## WMoSi4 (space group C2/m), -1% uniaxial strain along [100]
GGA-PBEsol results
largest W–ligand distance in the first coordination shell: 2.612 Å
average strain perpendicular to the loading direction: 0.178 %

## Sn₃Ge₅C₂ (space group Imm2, no. 44), biaxially strained by +3% in the (001) plane, cell otherwise fixed
MACE-MPA-0 (machine-learned potential) results
strain energy: 15.68 meV per atom
mean biaxial stress (tension positive): 3.631 GPa

## TiS2 (space group P-3m1), +1.5% biaxial strain in the (0001) plane
GFN1-xTB (tight binding) results
remark: doubtful: it relaxed to a cell whose proportions differ from the given one's by over 8%
D(E) averaged from about 0.2 eV below to about 0.2 eV above EF: 0.409 states/eV per atom
average Fermi velocity: 0.985 10⁵ m/s
strain energy: 3.422 meV per atom
mean biaxial stress (tension positive): 1.788 GPa

## ScInS₃ (space group P3m1, no. 156)
DFT-LDA results
calculated band gap: 1.42 eV

## InAl₅Sb₆ (space group C222, no. 21), under uniaxial strain of +3.6% in the [100] direction
GGA-PBEsol results
largest Al–ligand distance in the first coordination shell: 2.698 Å
average strain perpendicular to the loading direction: -1.149 %

## Cs₂ZnS₂O₆ (space group R3̄m, no. 166)
HSE06@PBE results
calculated minimum direct band gap: 5.827 eV

## Ca2SnTiO6 (space group P4/mmm)
mBJ results
effective mass of electrons: 0.88 m_e

## Al₂Se₃ (aluminum selenide) (space group P3̄m1, no. 164)
PBE+D3(BJ) results
calculated band gap: 0.33 eV
expt.: Al2Se3 (defect wurtzite, P63mc): band gap 3.1 eV (300 K)

## ScAlN₂ (space group C2/m, no. 12), (010) biaxial strain, ε = +1.6%
vdW-DF-cx results
effective mass of electrons: 0.35 m_e

## In₂Ga₃AlAs₆ (space group P1, no. 1), biaxially strained by +2.4% in the (001) plane, cell otherwise fixed
PET-OMAD-S (machine-learned potential) results
strain energy: 12.10 meV per atom
mean biaxial stress (tension positive): 3.155 GPa

## palmierite-type strontium orthovanadate
GGA-PBEsol results
effective mass of electrons: 1.99 m_e

## Ir₄Pd₄GeSi₇ (space group Pm, no. 6), +3% shear deformation between [010] and [001]
r²SCAN results
D(E) averaged from about 0.4 eV below to about 0.4 eV above EF: 0.213 states/eV per atom
strain energy: 3.417 meV per atom
shear component of the stress tensor: 2.471 GPa

## AgFeC₂O₆ (space group R3̄, no. 148), uniaxial ε_[0001] = -3%, ε⊥ = 0
PBE0 results
remark: not the ground state
calculated band gap: 2.98 eV

## NaCuCl2 (space group P4/mmm)
r2SCAN+D3(BJ) results
directional harmonic mean hole mass ⟨1/mh*⟩⁻¹: 1.052 m_e

## Sr₂Pd₂In (space group C2/c, no. 15), biaxially strained by +4.5% in the (100) plane, cell otherwise fixed
r²SCAN results
calculated band gap: 0.00 eV

## Y2GeSiO7 (space group Cm)
HSE03 results
calculated minimum direct band gap: 5.852 eV

## Re2S3Se (space group P3m1)
vdW-DF-C09 results
D(E) averaged from about 0.2 eV below to about 0.2 eV above EF: 0.783 states/eV per atom

## cubic perovskite barium zirconate, under uniaxial strain of -1% in the [111] direction
MACE-MPA-0 (machine-learned potential) results
strain energy: 0.957 meV per atom
σ (uniaxial, tension positive): -1.995 GPa

## PbZnS₂ (space group P3m1, no. 156)
GGA-PBEsol results
calculated minimum direct band gap: 1.425 eV

## In₄Al₄P₄Sb₃As (space group R3m, no. 160)
GGA-PBE results
mean atomic volume: 27.3 A^3/atom

## ZnSiN₂ (zinc silicon nitride) (space group R3m, no. 160), (0001) biaxial strain, ε = +1.6%
GW (G0W0 from PBE) results
calculated minimum direct band gap: 1.749 eV

## Mo3W5N8 (space group C2/m), -2.4% uniaxial strain along [001]
GGA-PBE results
D(E) averaged from about 0.4 eV below to about 0.4 eV above EF: 0.409 states/eV per atom
strain energy: 12.33 meV per atom
σ (uniaxial, tension positive): -15.85 GPa

## cubic AlLaO3 (space group Pm-3m)
vdW-DF results
remark: doubtful
directional harmonic mean hole mass ⟨1/mh*⟩⁻¹: 0.974 m_e

## Sn2AlTaO6 (space group P4/mmm)
GGA-PBE results
directional harmonic mean hole mass ⟨1/mh*⟩⁻¹: 0.371 m_e

## In₂AlPAs₂ (space group P3m1, no. 156)
GGA-PBE results
heat of formation: -0.30 eV/atom

## ScAl₄BN₆ (space group P3m1, no. 156), at 4.5 GPa
HSEsol results
calculated band gap: 3.53 eV

## Hg₄S₂SeTe (space group P3m1, no. 156)
GGA-PBEsol results
remark: doubtful
heat of formation: -0.14 eV/atom

## NbRu₂ (space group Fd3̄m, no. 227)
GGA-PBE results
mean atomic volume: 15.6 A^3/atom

## In₃NP₂ (space group Pm, no. 6), (001) biaxial strain, ε = -1.6%
GGA-PBEsol results
strain energy: 5.781 meV per atom
mean biaxial stress (tension positive): -2.627 GPa

## 15R-zinc sulphide, under uniaxial strain of +1% in the [11̄00] direction
GGA-PBE results
average strain perpendicular to the loading direction: -0.281 %

## CdSn₅O₆ (space group Pmm2, no. 25), (001) biaxial strain, ε = -4.5%
r2SCAN+rVV10 results
D(E) averaged from about 0.4 eV below to about 0.4 eV above EF: 0.118 states/eV per atom

## HfTiZr₂O₈ (space group I4̄2m, no. 121), (110) biaxial strain, ε = -0.75%
GGA-PBE results
mean atomic volume: 11.2 A^3/atom